Calculations on a (1 0 0)-oriented surface of orthorhombic Sr2CuF6 (space group Cmce) (terminated by a half layer of Cu, with 2 F beneath, from the bulk band edges) with r2SCAN yield an ionization energy of 7.88 eV.
Calculations on a (1 0 1)-oriented surface of tetragonal Ca2MnO4 (space group I4/mmm) (MnO-terminated, with O beneath, from the bulk band edges) with HSE06 yield an electron affinity χ of 3.62 eV.